Computed values

| Compound | Space group | Functional | ρ [g/cc] | Energy above the lowest-energy combination of other phases [meV per atom] | Cohesive energy [eV per atom] |
|---|---|---|---|---|---|
| hexagonal SnNiCs₂Cl₆ | P6̄m2, No. 187 | r²SCAN+rVV10 | 3.78 | 34 | 3.46 |